Compound	Case	Theory	Remark	IR intensity per cell with the field normal to the surface [km/mol]
Q³ α-cristobalite SiO2(101) surface (4.9 SiOH nm⁻²)	band of the Si-O stretch of OH bonded to Hf and Si (one mode per cell) at the reacting site after the step O-HfCl3* + H → O-HfCl2* + HCl (earlier: HfCl4 binds at O-H and loses Cl as HCl), cell area 1.6 nm²	rev-vdW-DF2	not checked against measurements; the product may have lower forms; less sure, as it couples to atoms that were held	40